{"compound": "2H-tungsten(IV) selenide", "system": "Be_W defect", "method": "HSE", "r_min(Be–Se), charge state q = 0 [Å]": 2.16, "displacement of Be from the lattice site in charge state 0 [Å]": 0.81, "r_min(Be–Se), charge state q = -1 [Å]": 2.14, "displacement of Be from the lattice site in charge state -1 [Å]": 0.77, "r_min(Be–Se), charge state q = -2 [Å]": 2.29, "displacement of Be from the lattice site in charge state -2 [Å]": 0.85}